DFT results

When monoclinic TiHf2N3(100) in C2/m, monoclinic (6.6 Å slab) is calculated with PET-OMAD-S (machine-learned potential), the surface energy γ is 1.53 J m⁻². When a Sn-for-Sb substitution (SnSb) in hexagonal HgNa6Sb in P-6m2, hexagonal (site fraction 1/6) is calculated with DFT (PBEsol), the DOS near EF (about ±0.4 eV) is 0.362 states/eV per atom. We ran r2SCAN meta-GGA on chalcopyrite GaCuTe2(110) (4.2 Å slab) and found that its electron affinity is 3.66 eV. When an Ag-for-Ni substitution (AgNi) in tetragonal NiCoSi4 in P4/mmm, tetragonal (site fraction 1/4) is calculated with MACE-MPA-0 (machine-learned potential), the ΔE_sub is 3.46 eV. We ran rev-vdW-DF2 on a sheet of Hf3ZrS8 in P2/m (1 layer) and found that its electron affinity is 5.43 eV. When a neutral Mn vacancy defect (VMn) in hexagonal MnB2 in P6/mmm, hexagonal (24 atoms/cell) is calculated with DFT (PBEsol), the DOS near EF (about ±0.4 eV) is 0.322 states/eV per atom, the spin polarization near the Fermi level is 19.09 %, the net spin magnetisation per cell is 3.643 μB and the maximum spin magnetic moment on a single atom is 2.247 μB. When the (10-10) surface of 2H-SiC in P63mc (8.0 Å film, hydrogen-capped) is calculated with PBE+rVV10L, the electron affinity is 2.06 eV. When a Sc-for-Zr substitution (ScZr) in Mo2Zr Laves phase (site fraction 1/8) is calculated with revTPSS (remark: doubtful: it includes the strain energy of another functional's geometry), the ΔE_sub is 0.45 eV. We ran revPBE+D3(BJ) on a neutral Ga vacancy defect (VGa) (site 1 of 2) in γ-GaSe (+2% biaxial (0001) strain, 28-atom supercell, Se-rich conditions) (remark: doubtful: it includes the strain energy of another functional's geometry) and found that its ΔEf is 1.76 eV. We ran vdW-DF-C09 on PbCdTe2 in R-3m and found that its DOS near EF (about ±0.4 eV) is 0.141 states/eV per atom. When an atomically thin sheet of Janus SnSSe (3-layer) is calculated with PET-OMat-S+D3(BJ) (machine-learned potential), the cleavage energy is 0.35 J m⁻². We ran DFT (PBE) on an In-for-Ca substitution (InCa) (10-fold site) in orthorhombic Ca3SiO in Imma, orthorhombic (dopant: In, 8.33%) and found that its calculated occupied-unoccupied gap is 0.000 eV. When a Ti-for-In substitution (TiIn) (site 1 of 2) in monoclinic AlGa2In2P5 in Cm, monoclinic (site fraction 1/6) is calculated with DFT (PBEsol), the a-axis lattice constant is 6.837 Å, the b is 3.948 Å, the lattice parameter c is 16.43 Å, the average distance from the dopant site to its 4 nearest neighbors is 2.384 Å and the ΔV_atom/V_atom is -1.175 %. We ran DFT (PBE) on B3 AlP and found that its highest zone-center phonon frequency of the computed cell is 426.6 cm⁻¹. When the (11-20) surface of MoRu in P-6m2 (9.6 Å film) is calculated with DFT (PBEsol), the surface energy γ is 2.95 J m⁻². When a P-for-Si substitution (PSi) in B2 RuSi (site fraction 1/16) is calculated with rSCAN, the DOS near EF (about ±0.4 eV) is 0.168 states/eV per atom. When YNbO4 in P21 is calculated with r2SCAN meta-GGA (remark: without LO-TO splitting), the highest phonon wavenumber at q = 0 (without LO–TO splitting) is 768 cm⁻¹. Measurements on YNbO4 (M fergusonite (monoclinic), C2/c) find a highest zone-centre phonon of 815 cm⁻¹ (powder, Raman-active modes only, Raman spectroscopy). When fcc Au(111) (9.5 Å slab) is calculated with PBE+D4, the DOS near EF (about ±0.2 eV) is 0.307 states/eV per atom. We ran SevenNet-0 (machine-learned potential) on a vanadium-for-Zr substitution in trigonal Ta2ZrC3 in P-3m1, trigonal (site fraction 1/4) and found that its ΔE_sub is 1.87 eV. When hexagonal TaTiSi2(11-20) in P-6m2, hexagonal (8.7 Å slab) is calculated with DFT (PBEsol), the surface energy γ is 2.12 J m⁻². When a (111) thin film of ZnLi (t ≈ 14 Å, outermost Li atoms replaced with Mg) is calculated with DFT (PBE) (remark: doubtful), the DOS near EF (about ±0.2 eV) is 0.353 states/eV per atom. We ran PBE+D3(BJ) on Mg substituting for Bi in Bi2Sb2SeTe5 in P-1 (1 in 6) and found that its a-axis lattice constant is 4.264 Å, its b is 7.354 Å, its lattice parameter c is 10.21 Å, its average distance from the dopant site to its 6 nearest neighbors is 2.929 Å and its ΔV_atom/V_atom is -2.414 %. When tetragonal Ni3Pd3Mn2 in P-4m2, tetragonal is calculated with DFT (PBE), the DOS near EF (about ±0.4 eV) is 0.936 states/eV per atom, the spin polarization near the Fermi level is -16.51 % and the maximum spin magnetic moment on a single atom is 3.762 μB. We ran HSE06@PBE on a neutral Ge vacancy in GeBiSbS4 in R3m (28-atom cell) and found that its calculated largest energy gap near the Fermi level is 0.790 eV and its calculated occupied-unoccupied gap is 0.790 eV. When the (010) surface of AlB3N2P2 in Cm (7.6 Å film) is calculated with rSCAN (remark: doubtful: it includes the strain energy of another functional's geometry), the surface energy γ is 0.63 J m⁻². We ran PET-OMat-S+D3(BJ) (machine-learned potential) on HfSn2S6 in C2/m and found that its E_form is -0.90 eV atom⁻¹. When tetragonal NbWSi4(001) in I4_1/amd, tetragonal (12.0 Å slab) is calculated with PET-MAD-S 1.6 (machine-learned potential), the surface energy γ is 2.07 J m⁻². We ran DFT (PBEsol) on a neutral H vacancy defect (VH) in fluorite-type LuH2 in Fm-3m, cubic (in the lutetium-rich limit, using a cell of 24 atoms) and found that its ΔEf is 0.32 eV. When 1T-PtSe2 is calculated with DFT (PBE), the DOS near EF (about ±0.4 eV) is 0.254 states/eV per atom. When orthorhombic ZrP2(010) in Pnma, orthorhombic (3.5 Å slab) is calculated with optB88-vdW, the DOS near EF (about ±0.2 eV) is 0.395 states/eV per atom. We ran DFT (PBE) on a neutral Ti vacancy (site 4 of 5) in Ti7NiSi8 in Cm (32-atom cell) and found that its mean outward relaxation of the nearest neighbours around the defect is -0.136 Å and its greatest distance moved by any host atom is 0.282 Å. We ran MACE-MPA-0 (machine-learned potential) on SrZrAg2Ga2 in Imm2 and found that its average volume per atom is 21.9 A^3/atom.